GdCr7N16 (space group P-6m2) by r²SCANh -> crystallographic density D_x 5.53 g cm⁻³
LaBO3 (space group R-3c, rhombohedral) by r2SCAN -> crystallographic density D_x 4.69 g cm⁻³, decomposition energy (negative if stable) 67 meV/atom, cohesive energy (E_coh) 7.00 eV/atom [observed: LaBO3 (high-temperature monoclinic, P21/m): density = 5.12 g/cm³ (X-ray density)]